c-BN, Si_B-H_i associate, charge +1, spin 1/2, about C3v symmetry, nucleus: B with 4 N at 1.53 to 1.60 Å and 1 H at 1.60 Å, 1.6 Å from the atom with the most spin, mean of 3 alike / HSE06 hybrid DFT (remark: this charge is never the stable one) / boron-11 quadrupole coupling constant (QCC) -0.59 MHz / EFG asymmetry parameter η 0.44 / local spin population from Voronoi analysis 0.002 electrons / atomic s spin population ρs (PAW sphere) 0.002 electrons / site-projected net spin of p character (PAW sphere) -0.008 electrons